- Al2PAs(11-20) surface [R3m], 3.9 Å film: PBE (remark: doubtful: it includes the strain energy of another functional's geometry) surface energy 0.63 J/m2
- ZrRuN2 [R-3m], (11-20) surface, 4.9 Å film: rev-vdW-DF2 (remark: doubtful: it includes the strain energy of another functional's geometry) surface energy 3.25 J/m2
- GdZnSi [P-6m2], (11-20) surface, 6.1 Å film: PET-OMat-S (machine-learned potential) surface energy 1.38 J/m2
- KNi2Se2 [I4/mmm], (101) surface, 3.7 Å film: PBEsol surface energy 0.40 J/m2
- Ga3PAsSb(11-20) surface [P3m1], 8.1 Å film: PBE+D3(BJ) (remark: doubtful: it includes the strain energy of another functional's geometry) surface energy 0.74 J/m2
- CsCl-type CoGa(110) surface, 8.2 Å film: PBE surface energy 1.41 J/m2
- fluorite-type NiSi2(110) surface, 11.5 Å film: PBE (remark: doubtful: it includes the strain energy of another functional's geometry) surface energy 1.11 J/m2
- D022 Pd3Ta(100) surface [I4/mmm], 7.9 Å film: SevenNet-0 (machine-learned potential) surface energy 1.52 J/m2
- W2NbCN2(11-20) surface [P-6m2], 5.8 Å film: PBE (remark: doubtful: it includes the strain energy of another functional's geometry) surface energy 2.98 J/m2
- β-ZrSi(010) surface, 10.0 Å film: WC (remark: doubtful: it includes the strain energy of another functional's geometry) surface energy 2.15 J/m2
- Pt2Mo-type Ni2V(001) surface, 11.3 Å film: PBEsol surface energy 3.05 J/m2
- ZnMg2O3(100) surface [P21/m], 5.1 Å film: r2SCAN (remark: doubtful: it includes the strain energy of another functional's geometry) surface energy 2.63 J/m2